Lu15BiO24 in R-3, #148 | r²SCAN | ρ: 9.40 g/cm^3 | decomposition energy ΔE_d (compound minus competing phases): 9 meV/atom | cohesive energy of the solid: 7.02 eV/atom
CoTaN2 in R-3m, #166 | r²SCAN | ρ: 8.98 g/cm^3 | decomposition energy ΔE_d (compound minus competing phases): 235 meV/atom | cohesive energy of the solid: 6.15 eV/atom | N(E_F): 0.18 per eV per atom
Ca2FeAlO6 in P2_1/c, #14 | r²SCAN | ρ: 4.28 g/cm^3 | decomposition energy ΔE_d (compound minus competing phases): -8 meV/atom | cohesive energy of the solid: 5.58 eV/atom
Ni4IrCu9Ga2 in Cmmm | r2SCAN+rVV10 | ρ: 10.27 g/cm^3 | decomposition energy ΔE_d (compound minus competing phases): 74 meV/atom | cohesive energy of the solid: 4.47 eV/atom | N(E_F): 0.42 per eV per atom